DFT results

crystal & system & method & remark & homogeneous-switching coercive field from the path's steepest slope, forward [MV/cm] & intrinsic coercive field for backward switching, from the steepest slope of the energy path [MV/cm] \\
\hline
polar Pca2₁ phase of ZrO2 with 6.25 cat.% Nd and compensating vacancies on 1.56% of O sites & ε = +2% (biaxial), (001) film, Zr30Nd2O63 SQS supercell, uniform P reversal along the tetragonal-mediated path & r²SCAN+rVV10 & this method missed its lab check; the tetragonal structure is distorted; real films switch at far lower fields & 19.1 & 9.9 \\
Ti-doped polar orthorhombic ZrO2 (Pca2₁) with Ti on 12.5% of cation sites & ε = +2% (biaxial), (111) film, Zr28Ti4O64 SQS supercell, uniform P reversal along the tetragonal-mediated path & LDA & the same calculation in r2SCAN+rVV10 missed its lab check; the polar phase is strongly distorted; real films switch at far lower fields & 6.5 & 6.7 \\
polar orthorhombic (Pca21) HfO2 with Y on 9.38% of the cation sites and V on 9.38% of the cation sites & zero stress, single Hf26Y3V3O64 SQS, homogeneous polarization switching via Pbcm, O ions crossing the cation planes & r2SCAN & the same calculation in r2SCAN+rVV10 missed its lab check; real films switch at far lower fields & 16.2 & 15.7 \\
polar orthorhombic (Pca21) Hf0.5Zr0.5O2 with uncompensated vacancies on 3.12% of the O sites & (111) film at +2% biaxial strain, one quasi-random Hf16Zr16O62 cell, uniform polarization reversal with the polar and spacer layers swapping roles & r²SCAN+rVV10 & this method missed its lab check; another path to the same state is lower; real films switch at far lower fields & 15.1 & 12.3 \\
polar orthorhombic (Pca21) ZrO2 with La on 6.25% of the cation sites and Ta on 6.25% of the cation sites & biaxially strained (+2%) (001) film, single Zr28La2Ta2O64 SQS, coherent polarization reversal, O-crossing path through Pbcm (cation planes traversed) & LDA & the same calculation in r2SCAN+rVV10 missed its lab check; real films switch at far lower fields & 13.4 & 13.7 \\
wurtzite GaN with 16.7% Mg and 16.7% Zr on the cation sublattice & (0001) layer under equibiaxial strain of +2%, one Ga32Mg8Zr8N48 special quasi-random cell, domain-wall-free polarity inversion through the h-BN-like layered structure & r2SCAN & the same calculation in r2SCAN+rVV10 missed its lab check; real films switch at far lower fields & 21.0 & 21.0 \\
wurtzite AlN with 25% Mg and 25% Ge on the cation sublattice & no applied stress, one quasirandom Al24Mg12Ge12N48 supercell, single-domain homogeneous reversal by way of the h-BN-type structure & LDA & the same calculation in r2SCAN+rVV10 missed its lab check; real films switch at far lower fields & 30.4 & 27.8 \\
polar orthorhombic HfO2 (Pca2₁) with C on 1.56% of anion sites, charge-compensated by vacancies on 1.56% of O sites & Hf32CO62 cell at zero stress, coherent polarization reversal in which polar layers become spacers and vice versa & PBEsol & the same calculation in r2SCAN+rVV10 missed its lab check; another path to the same state is lower; real films switch at far lower fields & 14.4 & 14.4 \\
wurtzite Al0.75Sc0.25N with oxygen substituted on 6.25% of anion sites and a compensating cation-vacancy concentration of 2.08% of cation sites & (0001) layer under equibiaxial strain of -1%, one Al35Sc12N45O3 special quasi-random cell, domain-wall-free polarity inversion through the h-BN-like layered structure & LDA & the same calculation in r2SCAN+rVV10 missed its lab check; real films switch at far lower fields & 29.8 & 28.7 \\
In-doped wurtzite ZnO with In on 12.5% of cation sites and charge-compensating vacancies on 6.25% of cation sites & no applied stress, one quasirandom Zn39In6O48 supercell, single-domain homogeneous reversal by way of the h-BN-type structure & r²SCAN+rVV10 & this method missed its lab check; real films switch at far lower fields & 10.1 & 6.9 \\
wurtzite ZnS with Cd on 25% of the cation sites & stress-free, one quasi-random Zn36Cd12S48 cell, uniform polarization reversal through the layered hexagonal structure & PBEsol & the same calculation in r2SCAN+rVV10 missed its lab check; real films switch at far lower fields & 36.7 & 36.2 \\
wurtzite AlN with Ca on 8.33% of the cation sites and Hf on 8.33% of the cation sites & (0001) film at -2% biaxial strain, one quasi-random Al40Ca4Hf4N48 cell, uniform polarization reversal through the layered hexagonal structure & r2SCAN & the same calculation in r2SCAN+rVV10 missed its lab check; real films switch at far lower fields & 41.2 & 39.3 \\
polar Pca2₁ orthorhombic ZrO2 & (011) film, -3% biaxial strain, homogeneous switching via Pbcm with O crossing the cation planes & r2SCAN & the same calculation in r2SCAN+rVV10 missed its lab check; real films switch at far lower fields & 13.8 & 13.8 \\
polar orthorhombic (Pca21) ZrO2 with Zn on 3.12% of the cation sites and compensating vacancies on 1.56% of the O sites & (001) film at -2% biaxial strain, one quasi-random Zr31ZnO63 cell, uniform polarization reversal with the polar and spacer layers swapping roles & r²SCAN+rVV10 & this method missed its lab check; real films switch at far lower fields & 9.4 & 7.6 \\
polar orthorhombic (Pca21) Hf0.25Zr0.75O2 with La on 6.25% of the cation sites and compensating vacancies on 1.56% of the O sites & stress-free, one quasi-random Zr23Hf7La2O63 cell, uniform polarization reversal through the tetragonal structure & r²SCAN+rVV10 & this method missed its lab check; real films switch at far lower fields & 8.5 & 4.3 \\
Ce-doped polar orthorhombic ZrO2 (Pca2₁) with Ce on 6.25% of cation sites & ε = +2% (biaxial), (001) film, Zr30Ce2O64 SQS supercell, uniform P reversal along the tetragonal-mediated path & r²SCAN+rVV10 & this method missed its lab check; the tetragonal structure is no minimum here, so the path may pass by others; real films switch at far lower fields & 7.7 & 7.8 \\